| Crystal | Symmetry | Case | Functional | Result |
|---|---|---|---|---|
| SnInCdCl₅ | C2/c, No. 15 | 119Sn Mössbauer spectrum | r2SCAN+rVV10 | isomer shift against CaSnO3 or SnO2 (Sn) 4.37 mm/s; quadrupole splitting (Sn) 0.46 mm/s; field gradient Vzz (Sn) -5.47 ×10²¹ V/m²; field gradient's asymmetry (Sn) 0.33 |
| SnPdNiY | F4̄3m, No. 216 | 119Sn Mössbauer spectrum | r²SCAN | isomer shift against CaSnO3 or SnO2 (Sn) 1.50 mm/s; quadrupole splitting (Sn) 0.00 mm/s |
| SnZn₂Sb₂ | I4cm, No. 108 | 119Sn Mössbauer spectrum | r2SCAN+rVV10 | isomer shift against CaSnO3 or SnO2 (Sn) 3.00 mm/s; quadrupole splitting (Sn) 0.50 mm/s; field gradient Vzz (Sn) -5.98 ×10²¹ V/m²; field gradient's asymmetry (Sn) 0.00 |
| SnVNb₁₄ | P4/mmm, No. 123 | 119Sn Mössbauer spectrum | r²SCAN | isomer shift against CaSnO3 or SnO2 (Sn) 1.42 mm/s; quadrupole splitting (Sn) 0.10 mm/s; field gradient Vzz (Sn) -1.18 ×10²¹ V/m²; field gradient's asymmetry (Sn) 0.00 |
| Mg2Ag7Sn2Bi | Cmmm | 119Sn Mössbauer spectrum | r²SCAN | isomer shift against CaSnO3 or SnO2 (Sn) 2.10 mm/s; quadrupole splitting (Sn) -0.49 mm/s; field gradient Vzz (Sn) 5.24 ×10²¹ V/m²; field gradient's asymmetry (Sn) 0.89 |
| SnBaB₁₂ | Fm3̄m, No. 225 | 119Sn Mössbauer spectrum | r²SCAN | isomer shift against CaSnO3 or SnO2 (Sn) 4.33 mm/s; quadrupole splitting (Sn) 0.00 mm/s |
| Au2SnBi | R-3m | 119Sn Mössbauer spectrum | r²SCAN | isomer shift against CaSnO3 or SnO2 (Sn) 2.32 mm/s; quadrupole splitting (Sn) -0.36 mm/s; field gradient Vzz (Sn) 4.29 ×10²¹ V/m²; field gradient's asymmetry (Sn) 0.00 |
| CaPt2Sn | P63/mmc | 119Sn Mössbauer spectrum | r²SCAN | isomer shift against CaSnO3 or SnO2 (Sn) 1.60 mm/s; quadrupole splitting (Sn) -1.25 mm/s; field gradient Vzz (Sn) 15.1 ×10²¹ V/m²; field gradient's asymmetry (Sn) 0.00 |